Computed values

At the a collision-limit estimate on ωB97M-V//PBE0-D3(BJ) level, the gas-phase reaction Hf(NMe2)3(hfac) → Hf(NMe2)3 + hfac (hfac: hexafluoroacetylacetonato) (remark: not checked against measurements) shows a log10 of an upper bound on the high-pressure rate constant in s⁻¹ (200 °C) of -40.0, a log10 of an upper bound on the high-pressure rate constant in s⁻¹ (300 °C) of -29.2 and a log10 of an upper bound on the high-pressure rate constant in s⁻¹ (400 °C) of -21.7. According to a collision-limit estimate on ωB97M(2)//PBE0-D3(BJ), the gas-phase reaction ReO3(NH2) → ReO3 + NH2 (remark: not checked against measurements) has a log10 of an upper bound on the high-pressure rate constant in s⁻¹ (200 °C) of -24.8, a log10 of an upper bound on the high-pressure rate constant in s⁻¹ (300 °C) of -17.4 and a log10 of an upper bound on the high-pressure rate constant in s⁻¹ (400 °C) of -12.2. According to a collision-limit estimate on CCSD(T)//PBE0-D3(BJ), the gas-phase reaction MoO2(acac)2 → MoO(acac)2 + O (acac: acetylacetonato) (remark: not checked against measurements; a ground state's spin is unsure) has a log10 of an upper bound on the high-pressure rate constant in s⁻¹ (200 °C) of -41.0, a log10 of an upper bound on the high-pressure rate constant in s⁻¹ (300 °C) of -30.9 and a log10 of an upper bound on the high-pressure rate constant in s⁻¹ (400 °C) of -23.7. At the a collision-limit estimate on ωB97M(2)//PBE0-D3(BJ) level, the gas-phase reaction SnCl3(OSiMe3) → SnCl3 + OSiMe3 (remark: not checked against measurements) shows a log10 of an upper bound on the high-pressure rate constant in s⁻¹ (200 °C) of -23.7, a log10 of an upper bound on the high-pressure rate constant in s⁻¹ (300 °C) of -16.1 and a log10 of an upper bound on the high-pressure rate constant in s⁻¹ (400 °C) of -10.8. At the a collision-limit estimate on PBE0-D3(BJ) level, the gas-phase reaction LaH3 → LaH2 + H (remark: not checked against measurements) shows a log10 of an upper bound on the high-pressure rate constant in s⁻¹ (200 °C) of -14.4, a log10 of an upper bound on the high-pressure rate constant in s⁻¹ (300 °C) of -9.1 and a log10 of an upper bound on the high-pressure rate constant in s⁻¹ (400 °C) of -5.3. At the a collision-limit estimate on CCSD(T)//PBE0-D3(BJ) level, the gas-phase reaction AlCl2(OMe) → AlCl(OMe) + Cl (remark: not checked against measurements) shows a log10 of an upper bound on the high-pressure rate constant in s⁻¹ (200 °C) of -36.7, a log10 of an upper bound on the high-pressure rate constant in s⁻¹ (300 °C) of -27.4 and a log10 of an upper bound on the high-pressure rate constant in s⁻¹ (400 °C) of -20.8. According to a collision-limit estimate on PBE0-D3(BJ), the gas-phase reaction AlBr3(NH3) → AlBr3 + NH3 (remark: not checked against measurements) has a log10 of an upper bound on the high-pressure rate constant in s⁻¹ (200 °C) of 0.5, a log10 of an upper bound on the high-pressure rate constant in s⁻¹ (300 °C) of 3.4 and a log10 of an upper bound on the high-pressure rate constant in s⁻¹ (400 °C) of 5.5. At the a collision-limit estimate on PBE0-D3(BJ) level, the gas-phase reaction Fe(MeCp)2 → Fe(MeCp) + MeCp (remark: not checked against measurements; a ground state's spin is unsure) shows a log10 of an upper bound on the high-pressure rate constant in s⁻¹ (200 °C) of -19.3, a log10 of an upper bound on the high-pressure rate constant in s⁻¹ (300 °C) of -12.0 and a log10 of an upper bound on the high-pressure rate constant in s⁻¹ (400 °C) of -6.9. According to a collision-limit estimate on ωB97M-V//PBE0-D3(BJ), the gas-phase reaction ZnMe(OMe) → ZnMe + OMe (remark: not checked against measurements) has a log10 of an upper bound on the high-pressure rate constant in s⁻¹ (200 °C) of -21.8, a log10 of an upper bound on the high-pressure rate constant in s⁻¹ (300 °C) of -14.9 and a log10 of an upper bound on the high-pressure rate constant in s⁻¹ (400 °C) of -10.1. At the a collision-limit estimate on ωB97M-V//PBE0-D3(BJ) level, the gas-phase reaction CrBr → Cr + Br (remark: not checked against measurements) shows a log10 of an upper bound on the high-pressure rate constant in s⁻¹ (200 °C) of -20.7, a log10 of an upper bound on the high-pressure rate constant in s⁻¹ (300 °C) of -14.6 and a log10 of an upper bound on the high-pressure rate constant in s⁻¹ (400 °C) of -10.3. According to a collision-limit estimate on ωB97M(2)//PBE0-D3(BJ), the gas-phase reaction SnCl3(NSi2H6) → SnCl3 + NSi2H6 (NSi2H6: disilylamido) (remark: not checked against measurements) has a log10 of an upper bound on the high-pressure rate constant in s⁻¹ (200 °C) of -17.6, a log10 of an upper bound on the high-pressure rate constant in s⁻¹ (300 °C) of -11.1 and a log10 of an upper bound on the high-pressure rate constant in s⁻¹ (400 °C) of -6.5. At the a collision-limit estimate on PBE0-D3(BJ) level, the gas-phase reaction BiMe2(NHMe) → BiMe2 + NHMe (remark: not checked against measurements) shows a log10 of an upper bound on the high-pressure rate constant in s⁻¹ (200 °C) of -2.8, a log10 of an upper bound on the high-pressure rate constant in s⁻¹ (300 °C) of 1.0 and a log10 of an upper bound on the high-pressure rate constant in s⁻¹ (400 °C) of 3.6. According to a collision-limit estimate on ωB97M-V//PBE0-D3(BJ), the gas-phase reaction MnBr3 → MnBr2 + Br (remark: not checked against measurements) has a log10 of an upper bound on the high-pressure rate constant in s⁻¹ (200 °C) of 4.7, a log10 of an upper bound on the high-pressure rate constant in s⁻¹ (300 °C) of 6.6 and a log10 of an upper bound on the high-pressure rate constant in s⁻¹ (400 °C) of 7.9. According to a collision-limit estimate on r²SCAN-D4//PBE0-D3(BJ), the gas-phase reaction Os(PF3)5 → Os(PF3)4 + PF3 (remark: not checked against measurements) has a log10 of an upper bound on the high-pressure rate constant in s⁻¹ (200 °C) of -4.3, a log10 of an upper bound on the high-pressure rate constant in s⁻¹ (300 °C) of -0.1 and a log10 of an upper bound on the high-pressure rate constant in s⁻¹ (400 °C) of 2.8. According to a collision-limit estimate on ωB97M(2)//PBE0-D3(BJ), the gas-phase reaction Mo(OH)5 → Mo(OH)4 + OH (remark: not checked against measurements) has a log10 of an upper bound on the high-pressure rate constant in s⁻¹ (200 °C) of -21.0, a log10 of an upper bound on the high-pressure rate constant in s⁻¹ (300 °C) of -14.0 and a log10 of an upper bound on the high-pressure rate constant in s⁻¹ (400 °C) of -9.2. According to a collision-limit estimate on PBE0-D3(BJ), the gas-phase reaction Ni(CO)3(PEt3) → Ni(CO)3 + PEt3 (remark: not checked against measurements) has a log10 of an upper bound on the high-pressure rate constant in s⁻¹ (200 °C) of 2.7, a log10 of an upper bound on the high-pressure rate constant in s⁻¹ (300 °C) of 5.7 and a log10 of an upper bound on the high-pressure rate constant in s⁻¹ (400 °C) of 7.7. According to a collision-limit estimate on r²SCAN-D4//PBE0-D3(BJ), the gas-phase reaction HfBr(OMe)3 → Hf(OMe)3 + Br (remark: not checked against measurements) has a log10 of an upper bound on the high-pressure rate constant in s⁻¹ (200 °C) of -30.8, a log10 of an upper bound on the high-pressure rate constant in s⁻¹ (300 °C) of -22.1 and a log10 of an upper bound on the high-pressure rate constant in s⁻¹ (400 °C) of -16.0. At the a collision-limit estimate on CCSD(T)//PBE0-D3(BJ) level, the gas-phase reaction Pt(CO)3(SMe2) → Pt(CO)2(SMe2) + CO (remark: not checked against measurements) shows a log10 of an upper bound on the high-pressure rate constant in s⁻¹ (200 °C) of 12.0 and a log10 of an upper bound on the high-pressure rate constant in s⁻¹ (300 °C) of 13.0. At the a collision-limit estimate on ωB97M(2)//PBE0-D3(BJ) level, the gas-phase reaction Sn(guan)2 → Sn(guan) + guan (guan: N,N'-diisopropyl-2-dimethylamidoguanidinato) (remark: not checked against measurements) shows a log10 of an upper bound on the high-pressure rate constant in s⁻¹ (200 °C) of -11.6, a log10 of an upper bound on the high-pressure rate constant in s⁻¹ (300 °C) of -5.7 and a log10 of an upper bound on the high-pressure rate constant in s⁻¹ (400 °C) of -1.6. At the a collision-limit estimate on PBE0-D3(BJ) level, the gas-phase reaction Mo(CF3)F5 → MoF5 + CF3 (remark: not checked against measurements; at the collision or kT/h limit) shows a log10 of an upper bound on the high-pressure rate constant in s⁻¹ (400 °C) of 13.1. According to a collision-limit estimate on CCSD(T)//PBE0-D3(BJ), the gas-phase reaction Zr(iPr)Cl3 → ZrCl3 + iPr (remark: not checked against measurements) has a log10 of an upper bound on the high-pressure rate constant in s⁻¹ (200 °C) of -10.3, a log10 of an upper bound on the high-pressure rate constant in s⁻¹ (300 °C) of -5.2 and a log10 of an upper bound on the high-pressure rate constant in s⁻¹ (400 °C) of -1.6. According to a collision-limit estimate on ωB97M(2)//PBE0-D3(BJ), the gas-phase reaction SnMe(OMe)3 → Sn(OMe)3 + Me (remark: not checked against measurements) has a log10 of an upper bound on the high-pressure rate constant in s⁻¹ (200 °C) of -13.5, a log10 of an upper bound on the high-pressure rate constant in s⁻¹ (300 °C) of -7.9 and a log10 of an upper bound on the high-pressure rate constant in s⁻¹ (400 °C) of -4.0. At the a collision-limit estimate on r²SCAN-D4//PBE0-D3(BJ) level, the gas-phase reaction SiH3(SH) → SiH3 + SH (remark: not checked against measurements) shows a log10 of an upper bound on the high-pressure rate constant in s⁻¹ (200 °C) of -21.5, a log10 of an upper bound on the high-pressure rate constant in s⁻¹ (300 °C) of -14.7 and a log10 of an upper bound on the high-pressure rate constant in s⁻¹ (400 °C) of -10.0. According to a collision-limit estimate on CCSD(T)//PBE0-D3(BJ), the gas-phase reaction WOCl4(py) → WOCl4 + pyridine (py: pyridine) (remark: not checked against measurements) has a log10 of an upper bound on the high-pressure rate constant in s⁻¹ (200 °C) of 7.3, a log10 of an upper bound on the high-pressure rate constant in s⁻¹ (300 °C) of 9.3 and a log10 of an upper bound on the high-pressure rate constant in s⁻¹ (400 °C) of 10.7.